| crystal | system | method | remark | result |
|---|---|---|---|---|
| ZnTe:P (F-43m, N_P = 2.8×10²⁰ cm⁻³, 1.56% of Te sites) | periodic dopant array, charge state q = 0, cell fixed to the undoped r2SCAN+rVV10 lattice, no SOC | TASK on r²SCAN geometries | not checked against measurements | energy of the VBM above the Fermi level for the undoped host at the same hole concentration, assuming rigid bands 0.104 eV; Fermi-level DOS of the undoped crystal in the rigid-band approximation (RBA) at the same hole density p 4.1e+21 per eV per cm³ |
| GaSb:Hg (F-43m, N_Hg = 5.5×10²⁰ cm⁻³, 3.12% of Ga sites) | periodic dopant array, charge state q = 0, cell fixed to the undoped r2SCAN+rVV10 lattice, no SOC | LAK on r²SCAN geometries | not checked against measurements | Fermi level position below the valence band maximum 0.241 eV; distance of the Fermi level below the bottom of the conduction band 0.919 eV |
| AlSb:Mg (F-43m, N_Mg = 5.4×10²⁰ cm⁻³, 3.12% of Al sites) | periodic dopant array, charge state q = 0, cell fixed to the undoped r2SCAN+rVV10 lattice, no SOC | LAK on r²SCAN geometries | not checked against measurements | energy of the VBM above the Fermi level for the undoped host at the same hole concentration, assuming rigid bands 0.180 eV; Fermi-level DOS of the undoped crystal in the rigid-band approximation (RBA) at the same hole density p 4.5e+21 per eV per cm³ |
| GaP (space group F-43m) doped with C to 1.5×10²¹ cm⁻³ (6.25% substitution of P) | periodic charge-neutral doping, pristine r2SCAN lattice constants, SOC not included | HSE06 on r²SCAN geometries | not checked against measurements | penetration of the Fermi level into the valence band of the impurity-free host with as many holes in a uniform negative background 0.346 eV |
| InAs (space group F-43m) doped with Sn to 1.1×10²¹ cm⁻³ (6.25% substitution of As) | periodic dopant array, charge state q = 0, cell fixed to the undoped r2SCAN+rVV10 lattice, no SOC | TASK on r²SCAN geometries | not checked against measurements | Fermi level position below the valence band maximum 0.225 eV; distance of the Fermi level below the bottom of the conduction band 0.738 eV |
| Si3Ge (space group P-4m2) with 12.5% of the Ge atoms replaced by Tl (1.5×10²¹ cm⁻³) | ordered alloy supercell, periodic charge-neutral doping, pristine r2SCAN lattice constants, SOC not included | HSE06 on r²SCAN geometries | not checked against measurements | energy of the VBM above the Fermi level for the undoped host at the same hole concentration, assuming rigid bands 0.423 eV; Fermi-level DOS of the undoped crystal in the rigid-band approximation (RBA) at the same hole density p 5.9e+21 per eV per cm³ |
| BP:Be (F-43m, N_Be = 6.7×10²⁰ cm⁻³, 1.56% of B sites) | periodic charge-neutral doping, pristine r2SCAN lattice constants, SOC not included | HSE06 on r²SCAN geometries | not checked against measurements | Fermi level position below the valence band maximum 0.226 eV; distance of the Fermi level below the bottom of the conduction band 2.098 eV |
| CdTe (F-43m) with Na on 6.25% of the Cd sites (9.0×10²⁰ cm⁻³) | periodic array of neutral dopants, at the undoped r2SCAN+rVV10 lattice, no spin-orbit coupling | TASK on r²SCAN geometries | not checked against measurements | energy of the VBM above the Fermi level for the undoped host at the same hole concentration, assuming rigid bands 0.199 eV; Fermi-level DOS of the undoped crystal in the rigid-band approximation (RBA) at the same hole density p 7.1e+21 per eV per cm³ |
| GaAlAs2 (P-4m2) doped with zinc to 3.4×10²⁰ cm⁻³ (3.12% of the aluminum sites) | ordered alloy supercell, periodic charge-neutral doping, pristine r2SCAN lattice constants, SOC not included | TASK on r²SCAN geometries | not checked against measurements | penetration of the Fermi level into the valence band of the impurity-free host with as many holes in a uniform negative background 0.126 eV |
| InP (space group F-43m) doped with Ca to 1.2×10²¹ cm⁻³ (6.25% substitution of In) | periodic dopant array, charge state q = 0, cell fixed to the undoped r2SCAN+rVV10 lattice, no SOC | TASK on r²SCAN geometries | not checked against measurements | penetration of the Fermi level into the valence band of the impurity-free host with as many holes in a uniform negative background 0.283 eV |
| ZnTe (space group F-43m) doped with Cu to 1.1×10²¹ cm⁻³ (6.25% substitution of Zn) | periodic dopant array, charge state q = 0, cell fixed to the undoped r2SCAN+rVV10 lattice, no SOC | HSE06 on r²SCAN geometries | not checked against measurements | energy of the VBM above the Fermi level for the undoped host at the same hole concentration, assuming rigid bands 0.255 eV; Fermi-level DOS of the undoped crystal in the rigid-band approximation (RBA) at the same hole density p 6.8e+21 per eV per cm³ |
| InSb:Zn (F-43m, N_Zn = 2.3×10²⁰ cm⁻³, 1.56% of In sites) | periodic dopant array, charge state q = 0, cell fixed to the undoped r2SCAN+rVV10 lattice, no SOC | TASK on r²SCAN geometries | not checked against measurements | energy of the VBM above the Fermi level for the undoped host at the same hole concentration, assuming rigid bands 0.134 eV; Fermi-level DOS of the undoped crystal in the rigid-band approximation (RBA) at the same hole density p 2.6e+21 per eV per cm³ |
| GaAlAs2 (P-4m2) doped with cadmium to 6.8×10²⁰ cm⁻³ (6.25% of the gallium sites) | ordered alloy supercell, periodic charge-neutral doping, pristine r2SCAN lattice constants, SOC not included | HSE06 on r²SCAN geometries | not checked against measurements | penetration of the Fermi level into the valence band of the impurity-free host with as many holes in a uniform negative background 0.200 eV |
| InAlP2 (P-4m2) doped with zinc to 3.4×10²⁰ cm⁻³ (3.12% of the aluminum sites) | ordered alloy supercell, periodic charge-neutral doping, pristine r2SCAN lattice constants, SOC not included | r2SCAN | not checked against measurements | penetration of the Fermi level into the valence band of the impurity-free host with as many holes in a uniform negative background 0.151 eV |
| InSb:Si (F-43m, N_Si = 9.0×10²⁰ cm⁻³, 6.25% of Sb sites) | periodic dopant array, charge state q = 0, cell fixed to the undoped r2SCAN+rVV10 lattice, no SOC | TASK on r²SCAN geometries | not checked against measurements | penetration of the Fermi level into the valence band of the impurity-free host with as many holes in a uniform negative background 0.322 eV |
| Si (Fd-3m) doped with 0.781 at.% substitutional Be (3.9×10²⁰ cm⁻³) | periodic charge-neutral doping, pristine r2SCAN lattice constants, SOC not included | LAK on r²SCAN geometries | not checked against measurements | penetration of the Fermi level into the valence band of the impurity-free host with as many holes in a uniform negative background 0.254 eV |